Calculated properties

formula  theory  remark  energy at the step's foot relative to the terrace [eV]
isolated Cu adatom at an Ge-alloyed B-type step edge on Cu(111) (Ge in alternate edge sites)  r²SCAN+rVV10  the added element's arrangement is assumed  -0.585
single Al adatom at an A-type step on Al(111) with 50% Ge in the edge row, at every other site  RPBE  the adatom is metastable, as it's lower once it enters or rearranges the surface; the added element's arrangement is assumed  -0.450
Mo self-adatom at a close-packed step on Mo(110), Zn impurities filling alternate edge positions  RPBE  the adatom is metastable, as it's lower once it enters or rearranges the surface; the added element's arrangement is assumed  -0.537
single Cu atom adsorbed at the B step edge (triangular microfacet) of Co(0001)  RPBE  -  -0.414
single Ir adatom at an A-type step on Ir(111) with 50% Ru in the edge row, at every other site  r²SCAN+rVV10  the slab's magnetism may be an artefact; the added element's arrangement is assumed  -1.612
single Ag adatom at a B-type step on Ag(111)  RPBE  -  -0.320
single Ru adatom at an Al-decorated B step of Ru(0001) (triangular microfacet, Al in every third edge site)  r²SCAN+rVV10  the program warned about an electronic state; functionals disagree on its spin; the slab's magnetism may be an artefact; the added element's arrangement is assumed  -0.578
isolated Rh adatom at an Ta-alloyed B-type step edge on Rh(111) (Ta in alternate edge sites)  r²SCAN+rVV10  the slab's magnetism may be an artefact; the added element's arrangement is assumed  -1.236
single Cu atom adsorbed at the B step edge (triangular microfacet) of Au(111)  RPBE  -  -0.435
Pt monomer at an A step, the kind with square microfacets, on Pt(111)  DFT-PBEsol  -  -1.198